Computed values

formula	system	functional	remark	quadrupole coupling C_Q of ¹⁷O [MHz]	field-gradient asymmetry η
non-crystalline InGaZnO$_4$	O atom (bonded to 1 In, 2 Ga and 1 Zn at 1.92 to 2.15 Å), melt-quench model no. 5, without defects	r²SCAN	such values missed their lab check; a learned potential made the glass	1.45	0.58